Calculated properties

Hf3ZrO8 in P-42m, +1% uniaxial strain along [001], other dimensions held by PBE → computed smallest direct gap 4.509 eV
trigonal MgZn₂O₃ in No. 156 by LDA → volume 11.4 Å³/atom
tetragonal LaV₄Al₈ in No. 139 by PBE → largest spin moment on one atom 0.000 μB
orthorhombic ZrTiGe₂ in No. 31 by PW91 (remark: doubtful: it includes the strain energy of another functional's geometry) → formation energy -0.68 eV/atom